MnNi15Zn4 in P4/mmm; r2SCAN; volume 11.0 A^3/atom